DFT results

Pt 2-mer on Si(111) with a complete CH$_3$ termination of one CH$_3$ on every top Si atom, most stable cluster geometry obtained, surface reaction not included by rev-vdW-DF2 (remark: the same calculation in r2SCAN+rVV10 missed its lab check; rests on an intact structure that is metastable against reacting with the surface; the program warned about an electronic state) => binding energy per atom relative to free atoms (positive = bound) 2.38 eV